| compound | symmetry | case | method | remark | result |
|---|---|---|---|---|---|
| Be7SiN6 | C222 | (111) surface | r2SCAN | may be polar | surface energy per unit area 1.89 J m⁻² |
| AgBiS2 | Pnma | - | r2SCAN | - | modulus of rigidity (G) 11 GPa; elastic modulus 31 GPa |
| RbAsP₂O₇ | C2, monoclinic | - | HSE06 | - | computed energy gap 6.24 eV |
| LuAu₂ScSe₄ | P2₁/c, monoclinic | - | r2SCANh | - | volume per atom 24.6 Å3/atom |
| CdIr₃O₈ | Cmmm, orthorhombic | - | r2SCAN | the magnetic order is undecided | net spin moment 0.00 μ_B/atom |
| ordered Lu₂Hf₀.₅Ti₁.₅O₇ | Cm, monoclinic | - | r2SCAN+U | - | computed min. direct gap 3.67 eV |
| Ti₈C₃N₅ | R3̄m, rhombohedral | - | r2SCAN | - | ΔEf -1.62 eV/atom |
| CsTa₃Te₃ | P2₁/m, monoclinic | - | r2SCAN, from the Fermi surface | - | average plasma frequency 2.01 eV |